Simulation summary

Within DFT (r2SCAN), a thin (11-20)-oriented layer of AsISr<sub>2</sub> (approximately 9 Å thick, indexed in the ordered unit cell, with P on the outermost As sites) is found to have a calculated smallest direct gap of 1.633 eV. A thin (100)-oriented layer of GeIrLa<sub>2</sub> (approximately 11 Å thick, indexed in the ordered unit cell, with Y on the outermost La sites) was studied in hybrid DFT (HSE06), where its work function equals 3.40 eV. Within vdW-DF2, a substitutional nitrogen impurity at the oxygen site (site 7 of 7) in triclinic CsHO<sub>7</sub>S<sub>2</sub> (P-1, no. 2) (substituted fraction x = 1/28) is found to have a calculated widest gap near the Fermi level of 4.110 eV and a calculated gap between filled and empty levels of 1.166 eV. Within DFT (r2SCAN), tetragonal In<sub>5</sub>RhSc (P4/mmm, no. 123) is found to have a lattice constant a of 4.564 Å and a lattice constant c of 7.320 Å. Within hybrid DFT (HSE06), the (100) surface plane of tetragonal Co<sub>2</sub>MoNi (I-4m2, no. 119) (t<sub>film</sub> = 5.3 Å) is found to have a net magnetic moment of 1.06 μB/atom. The (100) surface plane of tetragonal ordered Ta<sub>0.5</sub>Nb<sub>2.5</sub>W (I4/mmm, no. 139) (t<sub>film</sub> = 11.4 Å) was studied in SG4 (remark: doubtful: it includes the strain energy of another functional's geometry), where its surface energy equals 2.73 J/m2. Within DFT (r2SCAN), the (100) surface plane of tetragonal MoTa<sub>4</sub> (I4/m, no. 87) (t<sub>film</sub> = 7.3 Å) is found to have a surface energy of 3.08 J/m2. Within r²SCAN+SOC, perovskite CaMoO<sub>3</sub> is found to have a density of states within about 0.4 eV of the Fermi level of 0.499 states/eV per atom. A substitutional arsenic impurity at the phosphorus site (next to 4 Nb, 4 P and 1 Ta) in tetragonal NbP<sub>2</sub>Si<sub>2</sub>Ta (P4mm, no. 99) (substituted fraction x = 1/16) was studied in hybrid DFT (HSE06), where its density of states within about 0.4 eV of the Fermi level equals 0.187 states/eV per atom. Within hybrid DFT (HSE06), the (100) surface plane of orthorhombic NbPt<sub>2</sub>ScSn<sub>2</sub> (Pmn2<sub>1</sub>, no. 31) (t<sub>film</sub> = 8.8 Å) is found to have an ionization energy of 4.26 eV. Within HSEsol, Li substituting for Pd (next to 3 Cd and 6 La) in LaPdCd (P31m) (1 in 9) is found to have a density of states within about 0.4 eV of the Fermi level of 0.610 states/eV per atom. Within N12, monoclinic IrLa<sub>2</sub>NiRu<sub>2</sub> (C2/m, no. 12) is found to have a formation energy of -0.37 eV/atom. The (11-20) surface plane of CGeV<sub>2</sub> MAX phase (t<sub>film</sub> = 4.5 Å) was studied in hybrid DFT (HSE06), where its work function equals 4.26 eV. W substituting for Mo in Hg2Mo2O7 (P2/c) (1 in 8) was studied in hybrid DFT (HSE06) (remark: doubtful: it includes the strain energy of another functional's geometry), where its substitution energy equals -0.64 eV. Within hybrid DFT (HSE06), hexagonal Al<sub>3</sub>Cu<sub>2</sub>PtZr<sub>3</sub> (P-62m, no. 189) (remark: doubtful: it includes the strain energy of another functional's geometry) is found to have a formation energy of -0.72 eV/atom. HgZnS2 (Pmn21) was studied in r²SCAN+D3(BJ)+SOC, where its mean electron effective mass equals 0.11 m_e. Within DFT (r2SCAN), a neutral S vacancy (site 5 of 8) in a sheet of HfNbSn2S8 (36-atom cell) is found to have a density of states within about 0.4 eV of the Fermi level of 0.255 states/eV per atom. Within PBEsol+DMFT, the (110) surface plane of cubic Bi<sub>2</sub>Pd (Fm-3m, no. 225) (t<sub>film</sub> = 7.2 Å) is found to have a largest lasting moment of a d shell in the paramagnet of 0.018 μB, a largest instantaneous moment of a d shell of 0.706 μB and a mass enhancement of the quasiparticles of 1.009. The (100) surface plane of monoclinic Ge<sub>5</sub>Si (P2<sub>1</sub>/m, no. 11) (H-terminated 13.8 Å slab) was studied in DFT (r2SCAN), where its electron affinity equals 3.52 eV. Within mBEEF, the (110) surface plane of monoclinic Cr<sub>2</sub>FeSe<sub>4</sub> (C2/m, no. 12) (t<sub>film</sub> = 17.0 Å) is found to have a work function of 5.21 eV. An isolated sheet of monoclinic Hf<sub>2</sub>S<sub>2</sub>SeTe (Pm, no. 6) (2 ML) was studied in DFT (r2SCAN) (remark: doubtful), where its electron affinity equals 5.16 eV. Within DFT (LDA), a substitutional aluminum impurity at the lead site (site 1 of 5) in monoclinic Pb<sub>5</sub>S<sub>5</sub>Se<sub>2</sub>Sn<sub>2</sub> (Cm, no. 8) (substituted fraction x = 1/15) (remark: doubtful: it includes the strain energy of another functional's geometry) is found to have a substitution energy of -0.11 eV. The (100) surface plane of tetragonal KSe<sub>2</sub>Tl (I4/mcm, no. 140) (t<sub>film</sub> = 12.0 Å) was studied in SevenNet-0 (machine-learned potential), where its surface energy equals 0.11 J/m2. Within DFT-PBEsol, Ca2MgPt4Si3 (P-4m2) is found to have a density of states within about 0.4 eV of the Fermi level of 0.515 states/eV per atom.